Computed values

gaseous Si(iPr)4 (name: tetraisopropylsilane) was studied in binary-encounter-Bethe (BEB) theory on G0W0 levels//ωB97X-D3(BJ) (remark: not checked against measurements), where its electron energy E_max at peak ionization cross section equals 70 eV.
Within binary-encounter-Bethe (BEB) theory on G0W0 levels//ωB97X-D3(BJ), gaseous Ga(iPr) (name: isopropylgallium) (remark: not checked against measurements) is found to have an electron energy E_max at peak ionization cross section of 68 eV.